Simulation summary

* (110) surface of molybdenum with a 2×1 superstructure of oxygen in threefold hollows at half-monolayer coverage, surface Mo atom (bonded to O and 10 Mo, and to C of the adsorbate; 1.0 Å below the adsorbate-free surface's top heavy atom) beside intact adsorbed MgCp2, areal coverage of 0.89 per square nanometer: r2SCAN+rVV10 (remark: partly dissociated, with a bond stretched by over 18%) internuclear distance of the molybdenum-oxygen bond 2.15 Å, shortest Mo–Mo bond length 2.56 Å, length of the longest molybdenum–molybdenum bond 3.28 Å, substrate–adsorbate bond distance d(Mo–C) 2.40 Å